DFT results

ZnAu2O4 (I41/a), electrons | HSE06 + spin-orbit coupling | Seebeck coefficient at 300 K (doping 1e+18 per cm³) -723 μV/K | Seebeck coefficient at 300 K (doping 1e+19 per cm³) -524 μV/K | Seebeck coefficient at 300 K (doping 1e+20 per cm³) -329 μV/K | Seebeck coefficient at 300 K (doping 1e+21 per cm³) -151 μV/K
Mg3Ga2Se6 (No. 146), conduction-band electrons | r2SCAN + spin-orbit coupling | Seebeck coefficient at 300 K (doping 1e+18 per cm³) -323 μV/K | Seebeck coefficient at 300 K (doping 1e+19 per cm³) -144 μV/K | Seebeck coefficient at 300 K (doping 1e+20 per cm³) -41 μV/K
SrGeO3 (P-1), electrons | HSE06 | Seebeck coefficient at 300 K (doping 1e+18 per cm³) -382 μV/K | Seebeck coefficient at 300 K (doping 1e+19 per cm³) -194 μV/K | Seebeck coefficient at 300 K (doping 1e+20 per cm³) -59 μV/K
elpasolite Rb2NaYF6 (No. 225), conduction-band electrons | HSE06 + spin-orbit coupling | Seebeck coefficient at 300 K (doping 1e+18 per cm³) -406 μV/K | Seebeck coefficient at 300 K (doping 1e+19 per cm³) -215 μV/K | Seebeck coefficient at 300 K (doping 1e+20 per cm³) -69 μV/K
BTGS (No. 150), valence-band holes | r2SCAN + spin-orbit coupling (remark: The holes are so heavy that they may hop rather than move in bands, which the calculation assumes) | Seebeck coefficient at 300 K (doping 1e+18 per cm³) 706 μV/K | Seebeck coefficient at 300 K (doping 1e+19 per cm³) 508 μV/K | Seebeck coefficient at 300 K (doping 1e+20 per cm³) 310 μV/K | Seebeck coefficient at 300 K (doping 1e+21 per cm³) 118 μV/K
CuAu2InO6 (No. 15), valence-band holes | r2SCAN + spin-orbit coupling (remark: The undoped crystal's own electrons and holes change the coefficient by 10 μV/K or more up to 10¹⁹ per cm³ at 600 K and up to 10²⁰ at 900 K, and the second set's often at heavier doping and lower temperature too. Those values, of which some even have their sign reversed, hang on the gap, and on giving electrons and holes the same relaxation time. r2SCAN usually makes a gap too narrow. HSE06 gives these bands a gap of 1.81 eV; The holes are so heavy that they may hop rather than move in bands, which the calculation assumes) | Seebeck coefficient at 300 K (doping 1e+18 per cm³) 751 μV/K | Seebeck coefficient at 300 K (doping 1e+19 per cm³) 552 μV/K | Seebeck coefficient at 300 K (doping 1e+20 per cm³) 354 μV/K | Seebeck coefficient at 300 K (doping 1e+21 per cm³) 158 μV/K
CuGa2AsS2 (No. 119), valence-band holes | HSE06 + spin-orbit coupling | Seebeck coefficient at 300 K (doping 1e+18 per cm³) 498 μV/K | Seebeck coefficient at 300 K (doping 1e+19 per cm³) 306 μV/K | Seebeck coefficient at 300 K (doping 1e+20 per cm³) 151 μV/K | Seebeck coefficient at 300 K (doping 1e+21 per cm³) 55 μV/K
delafossite AgRhO2 (No. 166), conduction-band electrons | r2SCAN + spin-orbit coupling (remark: The undoped crystal's own electrons and holes change the coefficient by 10 μV/K or more up to 10¹⁹ per cm³ at 900 K, and the second set's often at heavier doping and lower temperature too. Those values hang on the gap, and on giving electrons and holes the same relaxation time. r2SCAN usually makes a gap too narrow. HSE06 gives these bands a gap of 2.12 eV) | Seebeck coefficient at 300 K (doping 1e+18 per cm³) -559 μV/K | Seebeck coefficient at 300 K (doping 1e+19 per cm³) -362 μV/K | Seebeck coefficient at 300 K (doping 1e+20 per cm³) -176 μV/K | Seebeck coefficient at 300 K (doping 1e+21 per cm³) -52 μV/K
MgAs2 (I4122), holes | r2SCAN + spin-orbit coupling | Seebeck coefficient at 300 K (doping 1e+18 per cm³) 384 μV/K | Seebeck coefficient at 300 K (doping 1e+19 per cm³) 197 μV/K | Seebeck coefficient at 300 K (doping 1e+20 per cm³) 68 μV/K | Seebeck coefficient at 300 K (doping 1e+21 per cm³) 49 μV/K
Y2TeS2 (No. 71), valence-band holes | HSE06 + spin-orbit coupling | Seebeck coefficient at 300 K (doping 1e+18 per cm³) 460 μV/K | Seebeck coefficient at 300 K (doping 1e+19 per cm³) 273 μV/K | Seebeck coefficient at 300 K (doping 1e+20 per cm³) 152 μV/K | Seebeck coefficient at 300 K (doping 1e+21 per cm³) 77 μV/K
zinc silicate (No. 122), conduction-band electrons | r2SCAN + spin-orbit coupling | Seebeck coefficient at 300 K (doping 1e+18 per cm³) -361 μV/K | Seebeck coefficient at 300 K (doping 1e+19 per cm³) -175 μV/K | Seebeck coefficient at 300 K (doping 1e+20 per cm³) -50 μV/K
ordered In0.5Al0.5N (No. 33), conduction-band electrons | HSE06 + spin-orbit coupling | Seebeck coefficient at 300 K (doping 1e+18 per cm³) -307 μV/K | Seebeck coefficient at 300 K (doping 1e+19 per cm³) -131 μV/K | Seebeck coefficient at 300 K (doping 1e+20 per cm³) -35 μV/K
zinc metatitanate (No. 167), conduction-band electrons | r2SCAN + spin-orbit coupling | Seebeck coefficient at 300 K (doping 1e+18 per cm³) -715 μV/K | Seebeck coefficient at 300 K (doping 1e+19 per cm³) -517 μV/K | Seebeck coefficient at 300 K (doping 1e+20 per cm³) -321 μV/K | Seebeck coefficient at 300 K (doping 1e+21 per cm³) -138 μV/K
Cu4Al (P213), holes | HSE06 + spin-orbit coupling | Seebeck coefficient at 300 K (doping 1e+18 per cm³) 1 μV/K | Seebeck coefficient at 300 K (doping 1e+19 per cm³) 1 μV/K | Seebeck coefficient at 300 K (doping 1e+20 per cm³) 1 μV/K | Seebeck coefficient at 300 K (doping 1e+21 per cm³) 2 μV/K
Ba2Ca2P2Se (I4/mmm), electrons | r2SCAN + spin-orbit coupling (remark: The undoped crystal's own electrons and holes change the coefficient by 10 μV/K or more up to 10¹⁹ per cm³ at 900 K, and the second set's often at heavier doping and lower temperature too. Those values hang on the gap, and on giving electrons and holes the same relaxation time. r2SCAN usually makes a gap too narrow. HSE06 gives these bands a gap of 1.00 eV) | Seebeck coefficient at 300 K (doping 1e+18 per cm³) -394 μV/K | Seebeck coefficient at 300 K (doping 1e+19 per cm³) -206 μV/K | Seebeck coefficient at 300 K (doping 1e+20 per cm³) -72 μV/K
lithium chromate (No. 148), valence-band holes | r2SCAN + spin-orbit coupling (remark: The holes are so heavy that they may hop rather than move in bands, which the calculation assumes) | Seebeck coefficient at 300 K (doping 1e+18 per cm³) 768 μV/K | Seebeck coefficient at 300 K (doping 1e+19 per cm³) 570 μV/K | Seebeck coefficient at 300 K (doping 1e+20 per cm³) 372 μV/K | Seebeck coefficient at 300 K (doping 1e+21 per cm³) 181 μV/K
RbAlAs2O7 (P-1), electrons | r2SCAN + spin-orbit coupling | Seebeck coefficient at 300 K (doping 1e+18 per cm³) -403 μV/K | Seebeck coefficient at 300 K (doping 1e+19 per cm³) -212 μV/K | Seebeck coefficient at 300 K (doping 1e+20 per cm³) -68 μV/K
zinc blende gallium nitride (No. 216), valence-band holes | r2SCAN + spin-orbit coupling | Seebeck coefficient at 300 K (doping 1e+18 per cm³) 631 μV/K | Seebeck coefficient at 300 K (doping 1e+19 per cm³) 433 μV/K | Seebeck coefficient at 300 K (doping 1e+20 per cm³) 240 μV/K | Seebeck coefficient at 300 K (doping 1e+21 per cm³) 82 μV/K
indium disilicate (No. 12), valence-band holes | r2SCAN + spin-orbit coupling (remark: The holes are so heavy that they may hop rather than move in bands, which the calculation assumes) | Seebeck coefficient at 300 K (doping 1e+18 per cm³) 822 μV/K | Seebeck coefficient at 300 K (doping 1e+19 per cm³) 623 μV/K | Seebeck coefficient at 300 K (doping 1e+20 per cm³) 425 μV/K | Seebeck coefficient at 300 K (doping 1e+21 per cm³) 229 μV/K
Ag2SiP2 (No. 122), valence-band holes | HSE06 + spin-orbit coupling | Seebeck coefficient at 300 K (doping 1e+18 per cm³) 331 μV/K | Seebeck coefficient at 300 K (doping 1e+19 per cm³) 151 μV/K | Seebeck coefficient at 300 K (doping 1e+20 per cm³) 45 μV/K
ordered CdTe0.25Se0.75 (No. 160), conduction-band electrons | HSE06 + spin-orbit coupling | Seebeck coefficient at 300 K (doping 1e+18 per cm³) -213 μV/K | Seebeck coefficient at 300 K (doping 1e+19 per cm³) -72 μV/K
Ba2SrAl2As4 (No. 12), valence-band holes | r2SCAN + spin-orbit coupling (remark: The undoped crystal's own electrons and holes change the coefficient by 10 μV/K or more up to 10¹⁸ per cm³ at 600 K and up to 10¹⁹ at 900 K, and the second set's often at heavier doping and lower temperature too. Those values, of which some even have their sign reversed, hang on the gap, and on giving electrons and holes the same relaxation time. r2SCAN usually makes a gap too narrow. HSE06 gives these bands a gap of 0.76 eV) | Seebeck coefficient at 300 K (doping 1e+18 per cm³) 521 μV/K | Seebeck coefficient at 300 K (doping 1e+19 per cm³) 326 μV/K | Seebeck coefficient at 300 K (doping 1e+20 per cm³) 153 μV/K | Seebeck coefficient at 300 K (doping 1e+21 per cm³) 39 μV/K
SnWO4 (Pnna), holes | HSE06 + spin-orbit coupling | Seebeck coefficient at 300 K (doping 1e+18 per cm³) 706 μV/K | Seebeck coefficient at 300 K (doping 1e+19 per cm³) 508 μV/K | Seebeck coefficient at 300 K (doping 1e+20 per cm³) 310 μV/K | Seebeck coefficient at 300 K (doping 1e+21 per cm³) 122 μV/K
Hg2CdO2(SO4) (No. 2), conduction-band electrons | r2SCAN + spin-orbit coupling | Seebeck coefficient at 300 K (doping 1e+18 per cm³) -408 μV/K | Seebeck coefficient at 300 K (doping 1e+19 per cm³) -217 μV/K | Seebeck coefficient at 300 K (doping 1e+20 per cm³) -71 μV/K
LaRhC2 (P41), holes | r2SCAN + spin-orbit coupling (remark: The undoped crystal's own electrons and holes change the coefficient by 10 μV/K or more up to 10²⁰ per cm³ at 300 K, up to 10²⁰ at 600 K and up to 10²¹ at 900 K, and the second set's often at heavier doping and lower temperature too. Those values hang on the gap, and on giving electrons and holes the same relaxation time. r2SCAN can close a real gap. HSE06 gives these bands a gap of 0.19 eV) | Seebeck coefficient at 300 K (doping 1e+18 per cm³) 36 μV/K | Seebeck coefficient at 300 K (doping 1e+19 per cm³) 48 μV/K | Seebeck coefficient at 300 K (doping 1e+20 per cm³) 120 μV/K | Seebeck coefficient at 300 K (doping 1e+21 per cm³) 40 μV/K
UH12C8O6 (No. 2), valence-band holes | r2SCAN + spin-orbit coupling | Seebeck coefficient at 300 K (doping 1e+18 per cm³) 688 μV/K | Seebeck coefficient at 300 K (doping 1e+19 per cm³) 490 μV/K | Seebeck coefficient at 300 K (doping 1e+20 per cm³) 295 μV/K | Seebeck coefficient at 300 K (doping 1e+21 per cm³) 116 μV/K
PbGaO(BO3) (No. 62), conduction-band electrons | r2SCAN + spin-orbit coupling | Seebeck coefficient at 300 K (doping 1e+18 per cm³) -630 μV/K | Seebeck coefficient at 300 K (doping 1e+19 per cm³) -432 μV/K | Seebeck coefficient at 300 K (doping 1e+20 per cm³) -238 μV/K | Seebeck coefficient at 300 K (doping 1e+21 per cm³) -72 μV/K
ZnGaAlSe4 (No. 82), conduction-band electrons | HSE06 + spin-orbit coupling | Seebeck coefficient at 300 K (doping 1e+18 per cm³) -285 μV/K | Seebeck coefficient at 300 K (doping 1e+19 per cm³) -115 μV/K | Seebeck coefficient at 300 K (doping 1e+20 per cm³) -47 μV/K
Sr5Sn2P6 (No. 55), valence-band holes | HSE06 + spin-orbit coupling | Seebeck coefficient at 300 K (doping 1e+18 per cm³) 557 μV/K | Seebeck coefficient at 300 K (doping 1e+19 per cm³) 359 μV/K | Seebeck coefficient at 300 K (doping 1e+20 per cm³) 164 μV/K | Seebeck coefficient at 300 K (doping 1e+21 per cm³) 21 μV/K
TiSi2O6 (C2/c), holes | HSE06 + spin-orbit coupling | Seebeck coefficient at 300 K (doping 1e+18 per cm³) 679 μV/K | Seebeck coefficient at 300 K (doping 1e+19 per cm³) 480 μV/K | Seebeck coefficient at 300 K (doping 1e+20 per cm³) 282 μV/K | Seebeck coefficient at 300 K (doping 1e+21 per cm³) 94 μV/K
ordered Sr0.8Ca0.2Te (No. 139), conduction-band electrons | r2SCAN + spin-orbit coupling | Seebeck coefficient at 300 K (doping 1e+18 per cm³) -484 μV/K | Seebeck coefficient at 300 K (doping 1e+19 per cm³) -289 μV/K | Seebeck coefficient at 300 K (doping 1e+20 per cm³) -111 μV/K | Seebeck coefficient at 300 K (doping 1e+21 per cm³) -28 μV/K
Ag2HgI4 (I-4), holes | HSE06 + spin-orbit coupling | Seebeck coefficient at 300 K (doping 1e+18 per cm³) 500 μV/K | Seebeck coefficient at 300 K (doping 1e+19 per cm³) 309 μV/K | Seebeck coefficient at 300 K (doping 1e+20 per cm³) 146 μV/K | Seebeck coefficient at 300 K (doping 1e+21 per cm³) 42 μV/K